Computed values

With DFT (PBE), we obtain for a (010)-oriented orthorhombic TiIrO₄ surface (#65) (slab thickness = 6.5 Å) a nearest-neighbor distance averaged over all atoms of 1.922 Å, a separation of the film's two opposite outermost atomic planes of 5.987 Å and a shortest nearest-neighbor distance of 1.819 Å.
Calculations on a two-dimensional crystal of monoclinic Hf₂ZrSe₃Te₃ (#8) (2L) with PBE+D3(BJ) yield a work function of 4.9 eV.
With r2SCAN meta-GGA, we obtain for a S substitutional on O (S_O) in rutile (TiO₂) (substituted fraction x = 1/16) a lattice constant a of 4.766 Å, a unit-cell parameter c of 2.975 Å, an avg. dopant–NN distance (3 neighbors) of 2.313 Å and a lattice volume change on a per-atom basis of 7.912 %.
Calculations on monoclinic NbVO₅ (#10) with HSEsol yield a calculated energy gap of 2.2 eV.
Calculations on a (100)-oriented monoclinic ordered W₀.₆Mo₀.₄ surface (#12) (slab thickness = 10.6 Å) with vdW-DF-cx (remark: doubtful: it includes the strain energy of another functional's geometry) yield an E_surf of 3.9 J m⁻².
With PET-OMat-S (machine-learned potential), we obtain for a (010)-oriented orthorhombic HfVO₄ surface (#65) (slab thickness = 13.3 Å) an E_surf of 0.8 J m⁻².
Calculations on the (10-10) surface of wurtzite AlN (P63mc) (10.8 Å film) with HSE06@PBE yield a valence band maximum below the vacuum level of 6.6 eV. In the lab, AlN (P63mc) shows an ionisation energy of 9.5 eV (air-exposed epitaxial film, unchanged after sputter and anneal, synchrotron ARUPS).
With vdW-DF-cx, we obtain for monoclinic CuGaBr₄ (#12) a volume per atom of 25 Å³/atom.
With DFT (PBE), we obtain for a (110)-oriented tetragonal SiO₂ surface (#82) (slab thickness = 6.3 Å) a nearest-neighbor distance averaged over all atoms of 1.599 Å, a separation of the film's two opposite outermost atomic planes of 5.772 Å and a shortest nearest-neighbor distance of 1.533 Å.
With r2SCAN+D3(BJ)-ATM, we obtain for a (112̄0)-oriented rhombohedral ordered Sc₀.₇₅Al₀.₂₅N surface (#166) (slab thickness = 4.6 Å) an E_vac − E_CBM of 3.2 eV.
Calculations on Sn substituting for Ga (site 2 of 2) in In2GaSe3 (P1) (1 in 6) with MACE-MPA-0+D3(BJ) (machine-learned potential) yield a ΔE_sub of 0.4 eV.
With DFT (PBEsol), we obtain for rhombohedral MgZnSnGeO₆ (#146) a CBM effective mass of 0.26 m0.
With LAK, we obtain for neutral As on the Se site (As_Se) (site 1 of 2) in a sheet of As₂Se₃ (30-atom simulation cell) a net spin magnetic moment per cell of 1 Bohr magnetons and a highest spin magnetic moment among all atomic sites of 0.322 Bohr magnetons.
With r2SCAN meta-GGA, we obtain for a (101)-oriented tetragonal PdPb₂ surface (#140) (slab thickness = 8.9 Å) a work function of 4.0 eV.
With PET-OMat-S (machine-learned potential), we obtain for a two-dimensional crystal of rhombohedral Sc₂Se₂Te (#166) (1-layer) (remark: doubtful: it includes the strain energy of another functional's geometry) a heat of formation of -1.5 eV atom⁻¹.
Calculations on a neutral vacancy on the Sc sublattice (V_Sc) (site 2 of 2) in orthorhombic LaSc₃N₄ (#65) (32-atom cell, μ_i = μ_i(pure element)) with MACE-MPA-0+D3(BJ) (machine-learned potential) yield a formation energy of 9.3 eV.
With PET-OMat-S (machine-learned potential), we obtain for Bi substituting for Te (next to 1 Cd and 3 Mg) in MgCd3ZnTe5 (Cm) (1 in 15) a ΔE_sub of 2.3 eV.
With DFT (PBE), we obtain for the (0001) surface of hcp Pd (P63/mmc) (18.5 Å film) an E_surf of 1.2 J m⁻². Experimentally, Pd (fcc, Fm-3m) has a mean surface energy of 2.1 J/m².
With DFT (PBEsol), we obtain for a neutral C interstitial in Nb3Sb (P42/mmc) (under -2.4% of biaxial strain in the (001) plane, 32-atom cell) a mean density of states in a window of roughly ±0.4 eV centred on E_F of 0.473 states/eV per atom.
With DFT (PBE), we obtain for a neutral vacancy on the Mg sublattice (V_Mg) in rhombohedral MgBe₄Au₃ (#146) (32-atom simulation cell) a mean radial displacement of the defect's first coordination shell (positive outward) of -0.119 Å and a max. displacement of host atoms of 0.361 Å.
With DFT (PBEsol), we obtain for Cd substituting for Al (site 3 of 3) in Al3GaO6 (R3) (1 in 12) (remark: doubtful) a ΔE_sub of 7.7 eV.
Calculations on scotlandite (PbSO₃) with HSE06@PBE yield a calculated energy gap of 4.4 eV.
Calculations on a (100)-oriented delta-NbNi₃ surface (slab thickness = 8.4 Å) with r2SCAN+rVV10 (remark: doubtful: it includes the strain energy of another functional's geometry) yield an E_surf of 2.7 J m⁻².
With DFT (PBE), we obtain for the (0001) surface of hcp Au (P63/mmc) (7.2 Å film) a work function of 5.3 eV. When Au (Fm-3m) is measured, the work function is 5.1 eV (photoelectric).
Calculations on a (001)-oriented orthorhombic CsSrBr₃ surface (#62) (slab thickness = 8.1 Å) with SevenNet-l3i5 (machine-learned potential) yield an E_surf of 0.1 J m⁻².
Calculations on monoclinic Hf₂TiS₆ (#12) with r2SCAN+D3(BJ) yield a hole effective mass m_h* harmonically averaged over directions of 0.688 m0.
Calculations on a (010)-oriented monoclinic NaAgCo₂O₄ surface (#12) (slab thickness = 7.2 Å) with PET-MAD-S 1.6 (machine-learned potential) yield an E_surf of 1.8 J m⁻².
Calculations on a (101̄0)-oriented cinnabar-type HgTe surface (slab thickness = 9.6 Å) with WC yield an E_vac − E_CBM of 3.7 eV. In the lab, HgTe (F-43m) shows an electron affinity of 5.5 eV.
Calculations on a (001)-oriented Pt surface (slab thickness = 15.9 Å) with r2SCAN meta-GGA (remark: doubtful: it includes the strain energy of another functional's geometry) yield an E_surf of 2.1 J m⁻². In experiments on Pt (Fm-3m), the mean surface energy is 2.28 J/m² (polycrystal).
Calculations on Ga substituting for Ge in Pt2GeSi (Pmn21) (12.5% Ga) with r2SCAN meta-GGA yield a mean density of states in a window of roughly ±0.4 eV centred on E_F of 0.237 states/eV per atom.
With DFT (PBE), we obtain for rhombohedral Sc₂InGaO₆ (#146) a hole effective mass m_h* harmonically averaged over directions of 1.463 m0.
Calculations on CaSnTe2 (P4/mmm) with HSE06 hybrid DFT yield a calculated energy gap of 0.3 eV.